DFT results

crystal  case  method  remark  stable charge state q for EF = EV (Si) [e]  stable charge state at the Si CBM [e]
SiO2 on Si(001), model 4  Si dangling bond (backed by three Si, a model of the Pb1 centre) near the interface, depth in Si = 0.8 Å, relative to interface 2  TASK  one site in one model; shallow levels aren't counted  0.00  -1
O vacancy near the interfaces of HfO2 over SiO2 on Si(001)  2.6 Å into the amorphous SiO2 from interface 3, the second interface of SiO2 with HfO2, at a site bonded to 1 Hf + 1 Si  TASK  one site in one model; shallow levels aren't counted  2  0.00